Calculated properties

HSEsol run on Gd1 Ge2 Mn1 O7 in Cmme, neutral argon in an interstitial position, calculated in a cell of 44 atoms finished: calculated largest gap near EF = 3.440 eV, calculated electronic gap between occupied and empty levels = 3.440 eV, net μ_spin per cell = 44 μB, maximum local spin moment = 6.931 μB
DFT-r2SCAN run on B3 In1 N4 in P3m1, neutral native boron interstitial, calculated in a cell of 32 atoms finished: calculated largest gap near EF = 0.983 eV, calculated electronic gap between occupied and empty levels = 0.000 eV
DSH+SOC run on hafnium zirconium tin sulfide HfZrSn₂S₈ in C2/m, neutral antisite hafnium on the tin sublattice, calculated in a cell of 24 atoms finished: calculated largest gap near EF = 1.235 eV, calculated electronic gap between occupied and empty levels = 1.235 eV
DFT (LDA) run on Cl2 Nb1 Se2 in P1̄ finished: calculated largest gap near EF = 0.909 eV, calculated electronic gap between occupied and empty levels = 0.909 eV
DFT-HSE06 run on magnesium cadmium mercury sulfide Mg₃Cd₂HgS₆ in P3m1, gallium incorporated on the mercury sublattice, 1 in every 4 substituted finished: calculated largest gap near EF = 1.977 eV, calculated electronic gap between occupied and empty levels = 0.000 eV
MS-PBEl run on calcium titanate-type magnesium aluminium oxide, zinc incorporated on the magnesium sublattice, 1 in every 6 substituted finished: calculated largest gap near EF = 5.252 eV, calculated electronic gap between occupied and empty levels = 5.252 eV
BEEF-vdW run on As1 B1 Ga1 P1 in R3m, zinc incorporated on the gallium sublattice, ε_biaxial = -1.2%, strain plane (0001) in the ordered-cell basis, doping level 1/7 finished: calculated largest gap near EF = 0.436 eV, calculated electronic gap between occupied and empty levels = 0.000 eV
BEEF-vdW run on Mg4Ac8Ni4O23N in P4mm finished: calculated largest gap near EF = 0.440 eV